Simulation summary

According to DFT-PBEsol, SiGe2S6 (space group No. 43) has an ε_∞ (isotropic average) of 4.638 and an orientationally averaged refractive index in the long-wavelength limit of 2.154. According to DFT-HSE06, Cs3SO4Br (space group P-43m) has an E_form of -1.78 eV atom⁻¹. At the DFT-PBEsol level, LiAgLuBiTe4 (space group No. 10) shows a bulk modulus K of 48 GPa. At the DFT-HSE06 level, AlN (space group No. 160) (+0.8% uniaxial strain along [0001]) shows a calculated bandgap energy of 5.18 eV. In the lab, unstrained AlN (phase not stated) shows a band gap of 5.9 eV (298 K, listed as indirect).